Pt2Al3 (P-3m1), free-standing 1.48 nm thick (01-12) film, 21 atomic layers, 300 K, current along [01-1-1] by PBEsol + non-self-consistent spin-orbit coupling on rescaled r2SCAN geometries (remark: not checked against measurements) → ballistic conductance per width (Fermi level shifted by -0.2 eV) 4.76 G₀/nm, ballistic conductance per width (Fermi level shifted by -0.1 eV) 4.61 G₀/nm, ballistic conductance per width (Fermi level shifted by +0.1 eV) 4.20 G₀/nm, ballistic conductance per width (Fermi level shifted by +0.2 eV) 4.08 G₀/nm
the aqueous cleavage of the Si-F bond of Si(SiH3)3-F (a cluster model of silicon after a halogen's etch) by water (helped by HF), 3 further explicit waters, etchant at 1 mol/L, associative path by DLPNO-CCSD(T)/CBS//B3LYP-D4 plus ωB97M-V/SMD solvation (remark: this method missed its lab check) → Gibbs energy of the product complex relative to the separated reactants (25 °C) 44.8 kJ/mol
Si2Cl6 adsorbed on the CH3O-precovered Si-terminated TaSi2(10-12) surface (6.5 CH3O/nm²), A = 1.53 nm² by rev-vdW-DF2 → longest Cl-Si bond length within the adsorbate 2.05 Å, Si-Si bond length within the adsorbate 2.34 Å
the reaction Si2Cl6* → 2 SiCl3* on Si-terminated CoSi2(111) precovered with 1.3 iPr-amd per nm², 1.49 nm² cell, iPr-amd: N,N'-diisopropylacetamidinate by harmonic transition-state theory on r2SCAN+rVV10//rev-vdW-DF2 (remark: the same calculation in rev-vdW-DF2 missed its lab check on clean surfaces' barriers; only an estimate, as no saddle converged; may be too fast, as any rise to the separated fragments isn't counted) → log10 of the forward rate constant in s⁻¹ (200 °C) -10.1, log10 of the forward rate constant in s⁻¹ (300 °C) -6.1, log10 of the forward rate constant in s⁻¹ (400 °C) -3.2, log10 of the reaction probability per collision from the gas (300 °C, if the layer doesn't block it) -18.6
diamond-cubic Ge (Fd-3m), In-vacancy complex, at the measured lattice, charge -2, spin 1/2, about C2h symmetry, nucleus: Ge with 4 Ge at 2.45 to 2.49 Å, 4.61 Å from the atom with the most spin, mean of 2 alike by r2SCAN on HSE06 geometries (remark: probably depends on the cell's size; sensitive to the k-mesh) → net spin on the atom (in its Voronoi cell) -0.001 electrons
Mo substituting for Ti at the (131) twin boundary in C54 TiSi2, substituting for Ti 1.0 Å from the boundary plane, one solute atom per 0.73 nm², with a the shortest axis and c the longest by r²SCAN (remark: not checked against measurements) → segregation energy from a substitutional site in bulk TiSi2 (negative if bound) 0.24 eV
TiSi (Pnma), cleavage on the (010) plane, FeB-type structure, axes b < c < a, cut between atomic planes 1.82 Å apart, with Ti and Si outermost on both sides by r2SCAN+rVV10 on r2SCAN geometries (remark: not checked against measurements) → relaxed work of separation (both faces together, in the 1×1 cell) 4.48 J/m², rigid work of separation (both faces together, unrelaxed) 4.90 J/m², peak traction (in rigid separation, estimated at r2SCAN's peak opening) 34.6 GPa
non-crystalline In-Ga oxide of metal composition In:Ga = 1:5, Ga atom (with a share of the trapped electrons; neighbours O at 1.86, 1.93 and 1.98 Å; nearest metal Ga at 2.44 Å; 1.39 Å from the defect) at an O vacancy with one H 3.0 Å away (charge -1; as H on metal; the missing O was bonded to 3 Ga; the metals nearest to the vacant site are Ga at 1.4 Å, Ga at 1.7 Å, Ga at 2.2 Å, Ga at 3.5 Å and Ga at 3.5 Å) by HSE06 on r2SCAN geometries (remark: such values missed their lab check; a learned potential made the glass; metals trap two of the electrons, and in HSE06 such forms are almost never as stable as charge +1; includes a lasting rearrangement of the glass; the sign means little, as η is near 1) → quadrupole coupling C_Q of ⁷¹Ga -21.5 MHz, field-gradient asymmetry η 0.90
Ni2Si (Pnma), Co2Si prototype, b < a < c setting, pure shear stress on (101) along [010], other strains free to relax by r²SCAN → volume change (at 1.4% shear strain) 0.0 %, volume change (at 3.5% shear strain) 0.1 %, volume change (at 7% shear strain) 0.3 %, volume change (at 10.5% shear strain) 0.6 %, volume change (at 14% shear strain) 1.0 %, volume change (at 17.5% shear strain) 1.4 %
hydroxylated Al2O3(0001) of the α phase, with 15.3 bridging OH groups per nm², reaction O-H* + O-Zr(OH)3* → (O)2Zr(OH)2* + H2O (condensation; following O-H* + ZrCl4 → O-ZrCl3* + HCl and then O-ZrCl3* + H2O → O-ZrCl2(OH)* + HCl and then O-ZrCl2(OH)* + H2O → O-ZrCl(OH)2* + HCl and then O-ZrCl(OH)2* + H2O → O-Zr(OH)3* + HCl; the grafted Zr is bonded to one O and two OH of the surface), simulation cell of area 1.37 nm² by r2SCAN+rVV10 (remark: not checked against measurements) → reaction energy (to the separated products) 1.45 eV, reaction energy (to the separated products, at the best site found) 1.10 eV, reaction energy (to the adsorbed products, before desorption) 0.35 eV, desorption energy of the gaseous product 1.09 eV
perovskite SrZrO3 supercell of 8 formula units with 1 Zr replaced by Zn and 1 O removed, lowest-energy configuration found, zero stress, space group P1 by r2SCAN+rVV10 (remark: not checked against measurements) → mean bond length of Sr 2.667 Å, shortest bond of Sr 2.488 Å, effective coordination number of Sr 7.5, largest displacement of Sr from its ideal site 0.25 Å, mean bond length of Zr 2.084 Å, shortest bond of Zr 1.898 Å
an extra Ir atom in silicon-rich hydrogenated amorphous silicon nitride (SiN:H) with 13% H, charge +1, Fermi level at mid-gap, mean over cells' lowest sites by r2SCAN+rVV10 on r2SCAN geometries (remark: not checked against measurements; the glass is a bond-switching model; the glass settled further in some cells) → solution energy (against bulk Ir) 0.88 eV, solution energy (against a free Ir atom) -6.69 eV